First-principles data

otherwise clean Si(001)-2×1, reaction Ge2H5* → GeH2* + GeH3* (decomposition of an adsorbed fragment; the group's GeH3 moves to a surface Si atom that is bonded to its site, and its Ge atom bonds to a surface Si atom that is bonded to its site) at neighbouring atoms of two dimers in one row (Si-Ge2H5 and Si-H), 2.36 nm² cell | HSE06-D3(BJ)//r²SCAN+rVV10 (remark: not checked against measurements) | reaction energy into the product at the optimal site identified -1.08 eV
gas-phase reaction Hf(CH3)2Cp2 + cyclo[OSiH2OSiH2] → Hf(OSiH2OSiH2(cyclo[CHCHCHCHCH]))(CH3)2Cp, second reactant: a molecular model of a siloxane ring of two Si; surface modeled: silica | transition-state theory with Eckart tunneling on PW6B95-D3(BJ)//ωB97X-D3(BJ) (remark: not checked against measurements) | log10 rate constant (cm3 molecule-1 s-1, 100 °C, high-P limit) -25.3 | log10 rate constant (cm3 molecule-1 s-1, 200 °C, high-P limit) -23.2 | log10 rate constant (cm3 molecule-1 s-1, 300 °C, high-P limit) -21.8 | log10 rate constant (cm3 molecule-1 s-1, 400 °C, high-P limit) -20.7
gas-phase dissociative electron attachment e⁻ + GaMe → Ga⁻ + CH3 | B2GP-PLYP-D3(BJ)//ωB97X-D3(BJ) (remark: not checked against measurements; an atom's spin-orbit lowering may be too small) | thermochemical threshold at 0 K 2.46 eV
O interstitial inside the layer of free-standing monolayer 2H-MoTe₂ | HSE06 (remark: not checked against measurements) | binding energy of the free neutral atom to the sheet (positive if bound) 2.88 eV
Ti(C₆H₆)₂ on Si-terminated TiSi(210) (b < c < a setting) | r²SCAN+rVV10//rev-vdW-DF2 (remark: the same calculation in rev-vdW-DF2 missed its lab check on binding energies) | harmonic Gibbs free energy of adsorption at 10 Pa and 200 °C 0.18 eV | harmonic Gibbs free energy of adsorption at 10 Pa and 300 °C 0.43 eV | harmonic Gibbs free energy of adsorption at 10 Pa and 400 °C 0.68 eV
the gas-phase reaction MnI3 → MnI2 + I | ωB97M-V//PBE0-D3(BJ) (remark: spin-contaminated) | bond dissociation enthalpy, ΔH_298 70.4 kJ/mol | ΔG_rxn at 298 K and 1 bar 40 kJ/mol | ΔG_rxn at 500 K and 1 bar 18 kJ/mol | ΔG_rxn at 700 K and 1 bar -4 kJ/mol
4H-CSi (P6₃mc), Fe incorporated on the Si sublattice (Fe_{Si}), 4H polytype, charge -1, spin 5/2, on the hexagonal site of Si, about C3v symmetry, nucleus: Fe with 4 C at 2.00 to 2.01 Å, part of the defect and with the most spin | r²SCAN on HSE06 geometries (remark: transition-metal guests' couplings missed their lab check; the orbital term is left out, and may be large) | A_iso(⁵⁷Fe) -6.12 MHz | axial component T of the ⁵⁷Fe hyperfine tensor (A∥ = a_iso + 2T) 0.00 MHz
sapphire (Al₂O₃), complex of Cl incorporated on the O sublattice and Cl incorporated on the O sublattice (Cl_{O}–Cl_{O}), charge state +2 | r2SCAN (remark: such values missed their lab check, which had only other elements) | initial-state chemical shift of the aluminum 2p binding energy for one atom 4.3 Å from the centre of the defect, referenced to the perfect lattice 0.73 eV
reduced-density amorphous InGaZnO₄ (ρ = 4.75 g cm⁻³), O atom (bonded to 2 In and 1 Zn; 3.01 Å from the defect) at an O vacancy (charge +2; the missing O was bonded to 1 In and 2 Zn; nearest metals In at 2.3 Å, Zn at 2.5 Å, Zn at 2.8 Å, Ga at 3.2 Å and Ga at 3.4 Å) | r2SCAN (remark: such values missed their lab check; a learned potential made the glass) | ¹⁷O NMR quadrupolar coupling parameter C_Q -4.46 MHz | asymmetry ηQ of the quadrupole coupling tensor 0.69
clean W(110), reaction [S]* + AlMe2(OiPr) → Me* + [S]AlMe(OiPr)* (AlMe2(OiPr) = isopropoxodimethylaluminium) at a full inhibitor layer of butanethiol (bound by BuSH → C4H9* + S* + ½ H2; 2.7 per nm²), in-plane cell area 1.48 nm², pressure of the gas 10 Pa | transition-state theory on optB88-vdW//r²SCAN+rVV10 (remark: not checked against measurements; an unconfirmed saddle; the product can fall back, so it assumes a further step that takes 1 s; the separated products may be too high; with estimated vibrations) | lg(r_net / s⁻¹) per site, competing pathways excluded, T = 150 °C -15.7 | lg(r_net / s⁻¹) per site, competing pathways excluded, T = 250 °C -15.7 | lg(r_net / s⁻¹) per site, competing pathways excluded, T = 350 °C -15.7
a-SiO₂ slab with 4.1 surface OH per nm², reaction triazole → C2H2N3* + H* (by N-H scission, opening one of the surface's Si-O bonds; triazole = 1,2,4-triazole), in-plane cell area 1.45 nm², pressure of the gas 10 Pa | transition-state theory on rev-vdW-DF2//r²SCAN+rVV10 (remark: this method missed its lab check on sticking probabilities; one patch of a glass that a learned potential made; the slab has a lower form; with estimated vibrations) | log10 of the first-order rate constant for reaction of the adsorbed species, in s⁻¹, at 250 °C -3.1
one Sb atom on unsupported 1T-PtSe₂ monolayer with one missing Pt atom, adatom arriving from the upper side, at its relaxed position | r²SCAN+rVV10 (remark: this method missed its lab check) | signed height from the midplane of the layer, positive above 3.18 Å
reaction Ru(CH2CHCHCH2)(PhEt)* + O* → Ru(CH2CHCHCH)(PhEt)* + OH* on Ru(0001), PhEt: ethylbenzene | harmonic transition-state theory on optB88-vdW//rev-vdW-DF2 (remark: the same calculation in rev-vdW-DF2 missed its lab check on barriers) | log10 of the site-normalized forward rate constant in s⁻¹ at unit coverages, 200 °C -3.1 | log10 of the site-normalized forward rate constant in s⁻¹ at unit coverages, 300 °C -0.4 | log10 of the site-normalized forward rate constant in s⁻¹ at unit coverages, 400 °C 1.6 | log10 of the backward rate constant in site⁻¹ s⁻¹ at 300 °C and unit coverages -2.3
scission of surface-bound CNH₂ into surface-bound NH₂ and a carbon adatom on the Al/Ni termination of NiAl(110) | optB88-vdW//rev-vdW-DF2 (remark: the same calculation in rev-vdW-DF2 missed its lab check) | activation barrier relative to the adsorbed reactant 0.62 eV
outward hopping of atomic F at the Mo(110) facet, the most weakly bound atom of an adsorbed layer of 5.3 F atoms/nm² (3 per cell), with the others left on the surface, from its most stable site 2.15 to 4.3 Å deep to that on the surface | rev-vdW-DF2 + harmonic transition-state theory (remark: not checked against measurements; the saddle leads to a state with another adatom moved) | rate constant at 200 °C expressed as log₁₀(k/s⁻¹) 5.4 | rate constant at 300 °C expressed as log₁₀(k/s⁻¹) 6.7 | rate constant at 400 °C expressed as log₁₀(k/s⁻¹) 7.7
amorphous mixed oxide of indium, gallium and zinc in the atomic proportions 1:3:6, O atom (bonded to 1 In and 2 Zn; to 1 In and 3 Zn without the defect; 3.92 Å from the defect) at an O vacancy (charge +2; the missing O was bonded to 1 In and 2 Zn; nearest metals In at 2.1 Å, Zn at 2.3 Å, Zn at 3.0 Å, Ga at 3.3 Å and Zn at 3.4 Å) | r2SCAN (remark: not checked against measurements; a learned potential made the glass; without the cell's charged background, about 0.2 eV higher per unit of positive charge; with the core hole its sign may differ) | O 1s binding energy shift in the initial-state approximation, relative to the O mean in the pristine film -0.63 eV | O 1s binding energy shift in the initial-state approximation, relative to the same atom without the defect -0.25 eV